First-principles data

DFT-PBEsol predicts that O diffusion along the Σ17 (410)[001] symmetric tilt grain boundary in fcc Cu (remark: the same calculation in r2SCAN missed its lab check) has a ΔE for moving the solute from its most stable bulk Cu site to the segregation site (negative = downhill) of -1.28 eV.